Formula & System & Functional & Remark & Δ$_r$H(298 K) [eV] \\
\hline
reaction Ru(C6H6)(chd)(g) + 3/2 HCHO(g) → Ru(s) + C6H6(g) + 3 C2H2(g) + 3/2 CO(g) + 5/2 H2(g) & chd: 1,3-cyclohexadiene & ωB97M(2) with measured sublimation enthalpies & the same calculation in ωB97M-V missed its lab check & 5.95 \\
reaction Co(iPr-amd)2(g) + 12 H2O2(g) → Co(s) + 12 CO2(g) + 4 HCN(g) + 27 H2(g) & iPr-amd: N,N'-diisopropylacetamidinate & ωB97M(2) with measured sublimation enthalpies & the same calculation in ωB97M-V missed its lab check & -25.05 \\
reaction Pt(CH3)2(cod)(g) + 45/4 O2(g) → Pt(s) + 10 CO2(g) + 13/2 H2(g) + 5/2 H2O(g) & cod: 1,5-cyclooctadiene & CCSD(T) with measured sublimation enthalpies & - & -48.05 \\
balanced reaction 5 TiF$_4$ + 13 SiH$_3$CH$_3$ → Ti$_5$Si$_3$ + 10 SiH$_2$F$_2$ + 3 H$_2$ + 13 CH$_4$ (solid Ti$_5$Si$_3$, all other species gaseous) & - & CCSD(T) with measured sublimation enthalpies and rev-vdW-DF2's formation energy of the solid & - & -10.10 \\
overall reaction WCl$_5$(g) + (5/2) H$_2$O(g) = W(s) + (5/4) O$_2$(g) + 5 HCl(g) & - & ωB97M-V with measured sublimation enthalpies & this method missed its lab check & 5.92 \\
reaction TiCpCl3(g) + 7 SiH2I2(g) → TiSi2(s) + 7/2 SiI4(g) + 3/2 SiCl2(g) + 5/2 C2H2(g) + 7 H2(g) & - & CCSD(T) with measured sublimation enthalpies and rev-vdW-DF2's formation energy of the solid & - & 6.96 \\
reaction Ni(CH2CHCH2)Cp(g) + 16 H2O(g) → Ni(s) + 8 CO2(g) + 21 H2(g) & - & CCSD(T) with measured sublimation enthalpies & - & 5.88 \\
reaction 3 MoO2Cl2(g) + 4 N2H4(g) → Mo(s) + 2 MoOCl3(g) + 4 H2(g) + 4 N2(g) + 4 H2O(g) & - & ωB97M-V with measured sublimation enthalpies & this method missed its lab check & -4.83 \\
MoF$_6$(g) + 2 SiCl$_4$(g) + 7 H$_2$(g) → MoSi$_2$(s) + 8 HCl(g) + 6 HF(g) & - & ωB97M-V with measured sublimation enthalpies and rev-vdW-DF2's formation energy of the solid & this method missed its lab check & 4.09 \\
the reaction Ir(C2H4)2(acac)(g) + 7 H2O(g) → Ir(s) + 9 CO(g) + 29/2 H2(g) & acac: acetylacetonate & ωB97M-V with measured sublimation enthalpies & this method missed its lab check & 10.11 \\
reaction Rh(cod)Cp(g) + 23/2 O3(g) → Rh(s) + 13 CO2(g) + 17/2 H2O(g) & cod: 1,5-cyclooctadiene & ωB97M(2) with measured sublimation enthalpies & the same calculation in ωB97M-V missed its lab check & -96.15 \\